First-principles data

Q: What does r2SCAN-D4//ωB97X-D3(BJ) give for the gas-phase ion-pair formation e⁻ + TiCpBr2 → TiCpBr⁺ + Br⁻ + e⁻ (remark: not checked against measurements)?
A: The thermochemical threshold energy at 0 K is 7.35 eV.

Task: estimate the ωB97M-V//ωB97X-D3(BJ) result for the product complex of the gas-phase ligand exchange Ir(C2H4)2Cp + Al(CH3)3 → Ir(C2H4)2(CH3) + Al(CH3)2Cp (singlet) (remark: not checked against measurements).
Answer: enthalpy at 298 K relative to the separated reactants 29.6 kJ/mol

Q: What does transition-state theory on rev-vdW-DF2//r2SCAN+rVV10 give for HfCl4 adsorbed on a full inhibitor layer of benzenethiol (bound by PhSH + OH* → C6H5S* + H2O; 4.2 per nm²), less one molecule per cell, on amorphous HfO2 with 6.7 OH per nm² (1.19 nm² cell, gas at 10 Pa) (remark: not checked against measurements; one patch of a glass that a learned potential made; with estimated vibrations)?
A: The log10 of the equilibrium fractional coverage by the intact molecule, ignoring reactions (250 °C) is -6.0.

Q: What does scalar-relativistic LDA give for the hydrogen–aluminum neutral-atom pair in isolation (state: lowest found, energy reference: free atoms) (remark: not checked against measurements)?
A: The interaction energy (0.25 Å apart) is 216.4 eV, the interaction energy (0.3 Å apart) is 148.9 eV, the interaction energy (0.35 Å apart) is 108.1 eV, the interaction energy (0.4 Å apart) is 81.88 eV, the interaction energy (0.45 Å apart) is 63.92 eV and the interaction energy (0.5 Å apart) is 50.86 eV.

Task: estimate the ωB97X-D3(BJ) result for gaseous IrH(MeCp)(OH).
Answer: dipole moment 3.42 D

Q: What does r2SCAN on HSE06 geometries give for the point defect N_O in alpha-quartz SiO₂ (charge +1, spin 1, about C1 symmetry, nucleus: Si with 3 O at 1.58 to 1.59 Å and 1 N at 1.81 Å, 1.81 Å from the atom with the most spin) (remark: HSE06, which gave the structure, may spread the hole too far; the isotropic part lacks core polarization)?
A: The isotropic ²⁹Si hyperfine coupling a is 24.6 MHz and the axial ²⁹Si hyperfine coupling b (A∥ = a + 2b) is -0.18 MHz.

Task: estimate the PW6B95-D3(BJ)//ωB97X-D3(BJ) result for the gas-phase reaction HfCp2Cl2 + B(OH)(OSiH3)2 → Hf(OB(OSiH3)2)CpCl2 + CpH (second reactant: a molecular model of boron's hydroxyl; surface modeled: silica) (remark: not checked against measurements).
Answer: reaction enthalpy at 298 K 7.7 kJ/mol

Q: What does HSE06 on r2SCAN geometries give for an O atom (neighbours Zn at 1.88 Å (which has 3 O), In at 2.16 Å (5 O), In at 2.23 Å (6 O), In at 2.51 Å (6 O); 2.62 Å from the defect) at an O vacancy (charge +2; the missing O was bonded to 2 In and 2 Zn; nearest metals In at 2.2 Å, Zn at 2.3 Å, Zn at 2.4 Å, In at 2.6 Å and Zn at 3.4 Å) in amorphous In-Zn oxide (In:Zn = 1:2) (remark: such values missed their lab check; a learned potential made the glass; includes a lasting rearrangement of the glass; the sign means little, as η is near 1)?
A: The quadrupole coupling C_Q of ¹⁷O is -1.57 MHz and the field-gradient asymmetry η is 0.94.

Task: estimate the r2SCAN-D4/SMD//B3LYP-D4 with no outer waters result for the aqueous conversion of [Ce(HO2)2(H2O)5]⁺ (distorted tricapped trigonal prismatic, doublet, ligand bound by 2 O and 2 OH, protonated at coordinated O ×2) to [Ce(HO2)2(H2O)5]⁺ (dodecahedral, doublet, ligand bound by 2 O and 1 OH, protonated at O and coordinated O) (ligand, in any protonation state: peroxide) (remark: not checked against measurements; Ce's f orbital was held fixed, which can move it by several kJ/mol).
Answer: standard Gibbs energy change at 25 °C 11.6 kJ/mol

Q: What does transition-state theory on optB88-vdW//r2SCAN+rVV10 give for methoxytrimethylsilane adsorbed on bare Mo(110) (1.12 nm² cell) (remark: not checked against measurements)?
A: The Arrhenius activation energy of molecular desorption (250 °C) is 0.86 eV, the log10 of the rate constant of molecular desorption in s⁻¹ (150 °C) is 7.8, the log10 of the rate constant of molecular desorption in s⁻¹ (250 °C) is 9.7, the log10 of the rate constant of molecular desorption in s⁻¹ (350 °C) is 11.0 and the log10 of the rate constant of molecular desorption in s⁻¹ (450 °C) is 12.0.

Task: estimate the DFT-PBEsol result for wurtzite-type GaN with scandium substituted on 16.7% of the cation sites ((0001) film, +1% biaxial strain, one Ga₄₀Sc₈N₄₈ SQS) (remark: not checked against measurements).
Answer: lattice constant a 3.270 Å and lattice constant c 5.163 Å

Task: estimate the r2SCAN+rVV10 result for one Ar atom in amorphous SiO₂ containing one OH for every six silicon atoms (simulated as Si₃₆O₇₅H₆) (transition-state geometry, bottleneck of one supercell, Si11O11 ring, centered 1.51 Å from the nearest atom of the pristine host, shortest guest–host distance 2.49 Å for Ar···H) (remark: the glass is a bond-switching model).
Answer: harmonic wavenumber of the guest with the glass held still (highest mode) 260 cm-1 and harmonic wavenumber of the guest with the glass held still (2nd highest mode) 100 cm-1

Task: estimate the r2SCAN+rVV10 result for the point defect B_Se in cristobalite-like GeSe₂ in I-42d.
Answer: distance from the B atom to its nearest neighbour, Se (charge -1) 1.91 Å, displacement of the B atom from the lattice site (charge -1) 1.31 Å, distance from the B atom to its nearest neighbour, Se (charge -3) 1.83 Å and displacement of the B atom from the lattice site (charge -3) 0.49 Å

Q: What does vdW-DF2 give for (hexafluoroacetylacetonato)(vinyltrimethylsilane)copper adsorbed on bare Cu(111) (undissociated, 0.67 molecules/nm²) (remark: the same calculation in r2SCAN+rVV10 missed its lab check; partly dissociated, with a bond stretched by over 18%)?
A: The adsorption energy (negative if bound) is -0.96 eV.

Q: What does HSE06 on r2SCAN+rVV10 geometries give for polar orthorhombic (Pca21) HfO2 with Ti on 6.25% of the cation sites ((001) film at -1% biaxial strain, one quasi-random Hf30Ti2O64 cell, uniform polarization reversal with the polar and spacer layers swapping roles) (remark: not checked against measurements)?
A: The switching barrier is 77.4 meV per formula unit.

Task: estimate the RPBE result for epsilon-TiH2 in I4/mmm.
Answer: lattice constant a 3.212 Å and lattice constant c 4.277 Å
Experimentally, it has a = 4.44 Å (ε, face-centred tetragonal, face-centred tetragonal cell, cathodically formed hydride layer).